First-principles data

Within DFT (r2SCAN), the recoil ejection of AlO from the surface of initially adsorbate-free Al(111) slab with O added at an areal density of 7.3 nm⁻² (whole AlO group kicked away from the surface along its normal, ligands shared with neighbours included, 8 Al-Al, 1 Al-O and 2 O-Al surface bonds, Al 0.70 Å below the topmost atom, 0.83 nm² slab cell at 0 K) is found to have a pre-recoil average Bader net charge of the aluminum atoms bonded to it of 0.59 e and a pre-recoil average Bader net charge of the oxygen atoms bonded to it of -1.74 e.